bare Ir(111), surface Ir atom (bonded to 9 Ir, and to N of the adsorbate; 0.1 Å above the adsorbate-free surface's top heavy atom) beside intact adsorbed HNMe2, coverage 0.98 per nm²; PBEsol ΔSCF on r2SCAN+rVV10 geometries (remark: its lab check passed, but had no case like this); Ir 4f7/2 binding energy (referenced to the Fermi level, calibrated to one measured line): 60.69 eV; Ir 4f7/2 chemical shift referenced to the substrate's own Ir 4f7/2 line: -0.12 eV